Computed values

compound	space group	case	theory	remark	result
PtIrBa2O6	Fm-3m, No. 225	-	mBEEF	-	N(E) within ~0.2 eV of E_F 1.135 states/eV per atom
SnRh	Pm-3m, No. 221	-	DFT (PBEsol)	-	N(E) within ~0.2 eV of E_F 0.862 states/eV per atom; mean magnitude of the group velocity on the Fermi surface 4.330 10⁵ m/s; E − E(P213) 146.6 meV/atom
Pt4RuTa	F-43m, No. 216	-	r2SCAN meta-GGA	doubtful	N(E) within ~0.2 eV of E_F 0.616 states/eV per atom
LiS8	Cm, No. 8	P = 1.5 GPa	DFT (PBEsol)	-	N(E) within ~0.2 eV of E_F 0.195 states/eV per atom
In3BN2P2	P3m1, No. 156	-3.6% (0001) biaxial strain, out-of-plane dimension fixed	DFT (PBEsol)	-	N(E) within ~0.2 eV of E_F 0.141 states/eV per atom; E_strain 33.09 meV/atom; direction-averaged in-plane stress σ_ip (positive for tension) -9.182 GPa
MoSrPO2	P4/mmm, No. 123	P = 16 GPa	revTPSS	-	N(E) within ~0.2 eV of E_F 0.291 states/eV per atom
V3Co	Pm-3n	-3% uniaxial strain along [001]	r2SCAN meta-GGA	-	N(E) within ~0.2 eV of E_F 0.658 states/eV per atom; E_strain 14.20 meV/atom; uniaxial tensile stress (negative in compression) -12.45 GPa
A15 niobium-three-tin	-	(110) biaxial strain, ε = -1%	HSE12s	doubtful: the cells may differ in a second way, such as a distortion that only some of them made, so their differences needn't come from the stated change	N(E) within ~0.2 eV of E_F 0.991 states/eV per atom
CdMnSrP	P4/nmm, No. 129	-	HSE06 hybrid DFT	-	N(E) within ~0.2 eV of E_F 0.327 states/eV per atom; degree of spin polarisation around E_F -42.62 %; maximum site-projected spin moment 4.351 μB
AlZn5Ag2	I4/mmm, No. 139	initially I4/mmm	r2SCAN meta-GGA	-	N(E) within ~0.2 eV of E_F 0.300 states/eV per atom
SnCu2Te3	Imm2, No. 44	-	r2SCAN meta-GGA	-	N(E) within ~0.2 eV of E_F 0.093 states/eV per atom
BiCoHf3	P2_1/m, No. 11	-	r2SCAN meta-GGA	-	N(E) within ~0.2 eV of E_F 0.778 states/eV per atom
CoCr3	Pm-3n, No. 223	+1.6% [001] uniaxial strain	DFT-LDA	-	N(E) within ~0.2 eV of E_F 1.640 states/eV per atom; degree of spin polarisation around E_F -3.80 %; maximum site-projected spin moment 0.380 μB
Ag2SrSi2	I4/mmm, No. 139	(001) biaxial strain, ε = +1%	r2SCAN meta-GGA	-	N(E) within ~0.2 eV of E_F 0.299 states/eV per atom; E_strain 1.385 meV/atom; direction-averaged in-plane stress σ_ip (positive for tension) 1.147 GPa
BiTi	P2_13, No. 198	at the lattice parameters of ZrBi	HSE06 hybrid DFT	-	N(E) within ~0.2 eV of E_F 0.521 states/eV per atom; isotropic shear modulus μ (Hill approximation) 13.66 GPa; Hill Young's modulus E_H 37.55 GPa; elastic tensor component C11 87.27 GPa; elastic tensor component C12 31.42 GPa; elastic tensor component C44 8.08 GPa
CuPt4CoRu2	P4/mmm, No. 123	(001) biaxial strain, ε = -1%	HSE06 hybrid DFT	-	N(E) within ~0.2 eV of E_F 0.498 states/eV per atom; degree of spin polarisation around E_F 11.31 %; maximum site-projected spin moment 2.398 μB